crystal & symmetry & case & functional & remark & a$_{iso}$(²⁷Al) [MHz] & axial part b of the aluminum-27 hyperfine interaction (A∥ = A$_{iso}$ + 2b) [MHz] \\
\hline
wurtzite AlN & P63mc & Ge on Al's site next to Ge on Al's site, charge -1, spin 1/2, about Cs symmetry, nucleus: Al with 4 N at 1.85 to 1.89 Å, 5.0 Å from the atom with the most spin & PBEsol on HSE06 geometries & this charge is never the stable one; the isotropic part lacks core polarization & 15.1 & 0.61 \\